DFT (PBEsol) predicts that L11 PtAg in R-3m has an a of 2.779 Å, a c-axis lattice parameter of 14.01 Å, a ρ_calc of 16.10 g/cc and an avg. NN distance r_NN of 2.779 Å.
DFT-LDA gives Si5C3Ge2 in Imm2 (at 1.5 GPa) an a of 3.086 Å, a lattice parameter b of 3.585 Å, a c-axis lattice parameter of 25.35 Å, a ρ_calc of 3.809 g/cc, an avg. NN distance r_NN of 2.001 Å and a d_min(C–first shell) of 1.845 Å.
DFT (PBEsol) gives L10 iron palladium (pressure: 10 GPa) an a of 2.624 Å, a c-axis lattice parameter of 3.655 Å, a ρ_calc of 10.71 g/cc, an avg. NN distance r_NN of 2.604 Å, a d_min(Pd–first shell) of 2.604 Å and a longest Pd bond length in the first coordination shell of 2.624 Å. Experiment gives FePd (L1_0, P4/mmm) at ambient pressure a = 2.73, c = 3.73 Å (small primitive tetragonal cell).
DFT (PBE) gives ordered Hf₀.₅Ti₀.₅Si₂ in Amm2, No. 38 (uniaxial strain ∥ [001]: -1%) an a of 3.627 Å, a lattice parameter b of 3.628 Å, a c-axis lattice parameter of 14.02 Å, a ρ_calc of 6.098 g/cc, an avg. NN distance r_NN of 2.544 Å and a d_min(Hf–first shell) of 2.683 Å.
rev-vdW-DF2 predicts that AsB₆N₅ in R32, No. 155 (pressure: 1.5 GPa) has an a of 4.617 Å, a c-axis lattice parameter of 19.07 Å, a ρ_calc of 2.969 g/cc, an avg. NN distance r_NN of 1.512 Å, a d_min(As–first shell) of 1.819 Å and a longest As bond length in the first coordination shell of 1.819 Å.
DFT (PBE) predicts that Fe2Co7Ni in P3m1 (+3% biaxial strain in the (0001) plane) has an a of 2.566 Å, a c-axis lattice parameter of 20.11 Å, a ρ_calc of 8.440 g/cc, an avg. NN distance r_NN of 2.474 Å, a d_min(Ni–first shell) of 2.486 Å and a longest Ni bond length in the first coordination shell of 2.566 Å.
DFT (PBEsol) predicts that Mn2SSe in P-6m2 (-1% uniaxial strain along [1-100]) has an a of 3.488 Å, a c-axis lattice parameter of 5.949 Å, a ρ_calc of 5.824 g/cc, an avg. NN distance r_NN of 2.472 Å, a d_min(Se–first shell) of 2.563 Å and a longest Se bond length in the first coordination shell of 2.571 Å.
DFT (PBEsol) predicts that RbCuTiN2 in P-4m2 (+1.6% biaxial strain in the (110) plane) has an a of 3.589 Å, a c-axis lattice parameter of 6.534 Å, a ρ_calc of 4.438 g/cc, an avg. NN distance r_NN of 2.205 Å, a d_min(Ti–first shell) of 2.019 Å and a longest Ti bond length in the first coordination shell of 2.019 Å.
DFT (PBEsol) gives AlAs₆In₅ in Cm, No. 8 an a of 7.358 Å, a lattice parameter b of 12.75 Å, a c-axis lattice parameter of 7.361 Å, a ρ_calc of 5.360 g/cc, an avg. NN distance r_NN of 2.557 Å and a conventional-cell β of 109.4 °.
DFT (PBE) predicts that ordered GeS₀.₅Se₁.₅ in C2, No. 5 (ε_biax = +1% in the (100) plane) has an a of 11.04 Å, a lattice parameter b of 6.129 Å, a c-axis lattice parameter of 6.005 Å, a ρ_calc of 3.971 g/cc, an avg. NN distance r_NN of 2.331 Å and a d_min(Ge–first shell) of 2.263 Å.
DFT (PBE) predicts that Pb4SnSe5 in R-3m has an a of 4.374 Å, a c-axis lattice parameter of 53.59 Å, a ρ_calc of 7.532 g/cc and an avg. NN distance r_NN of 3.086 Å.
DFT (PBEsol) gives NbO₅Ta in P2/m, No. 10 (ε_biax = +0.75% in the (001) plane) an a of 6.846 Å, a lattice parameter b of 3.884 Å, a c-axis lattice parameter of 7.655 Å, a ρ_calc of 6.049 g/cc, an avg. NN distance r_NN of 1.930 Å and a d_min(O–first shell) of 1.876 Å.
rev-vdW-DF2 gives O₂SnZn in P4mm, No. 99 (pressure: 3 GPa) an a of 3.855 Å, a c-axis lattice parameter of 4.145 Å, a ρ_calc of 5.824 g/cc, an avg. NN distance r_NN of 2.064 Å, a d_min(Zn–first shell) of 2.010 Å and a longest Zn bond length in the first coordination shell of 2.010 Å.
rev-vdW-DF2 gives CuGaO₂ (copper gallium oxide) in Cmc2₁, No. 36 an a of 3.201 Å, a lattice parameter b of 5.859 Å, a c-axis lattice parameter of 9.996 Å, a ρ_calc of 5.855 g/cc, an avg. NN distance r_NN of 1.888 Å and a d_min(Ga–first shell) of 1.837 Å. Measurements on CuGaO2 (R-3m) find a density of 6.034 g/cm³ (X-ray).
DFT (PBE) predicts that C₂Co₃Ta₆V₃ in Imm2, No. 44 has an a of 8.125 Å, a lattice parameter b of 8.152 Å and a c-axis lattice parameter of 11.51 Å.
DFT (PBEsol) predicts that ordered Sn₀.₂₅Ge₀.₆₂₅Si₀.₁₂₅ in R3m, No. 160 (ε_biax = -1% in the (0001) plane) has an a of 4.075 Å, a c-axis lattice parameter of 41.44 Å, a ρ_calc of 5.254 g/cc, an avg. NN distance r_NN of 2.503 Å, a d_min(Sn–first shell) of 2.578 Å and a longest Sn bond length in the first coordination shell of 2.714 Å.